Calculated properties

Crystal & Space group & System & Method & Remark & Result \\
\hline
ordered Cd$_{0.75}$Zn$_{0.25}$S$_{0.75}$Se$_{0.25}$ & Pm, no. 6 & uniaxial strain ε = +0.75% along [010] & PBEsol & - & hole mass (harmonic mean over directions) 0.298 m_e; energy relative to the unstrained cell 0.178 meV/atom; uniaxial stress, positive in tension 0.401 GPa \\
Pb$_2$ZrSnO$_6$ (lead zirconium tin oxide) & P4/mmm, no. 123 & - & PBE & doubtful & hole mass (harmonic mean over directions) 1.648 m_e \\
beta-yttrium disilicate & C2/m, no. 12 & +3.38% [010]/[100] shear strain & PBE & - & hole mass (harmonic mean over directions) 2.677 m_e; energy relative to the unstrained cell 2.425 meV/atom; shear stress 1.721 GPa \\
ordered MgS$_{0.5}$Se$_{0.5}$ & P$\bar{4}$m2, no. 115 & - & AM05 & doubtful & hole mass (harmonic mean over directions) 0.643 m_e \\